Computed values

[RPBE] Ba₄GeO₃ (space group P2₁/m), (101) face (remark: on (101), N next to Ba, H to O): dissociative chemisorption energy of NH₃ with fragments on neighbouring sites at the RPBE level = -0.36 eV
[RPBE] ordered Ba₁.₅Sr₀.₅Ge (space group P2₁/m), (100) face (remark: on (100), N next to Ba, H to Ge): dissociative chemisorption energy of NH₃ with fragments on neighbouring sites at the RPBE level = -0.95 eV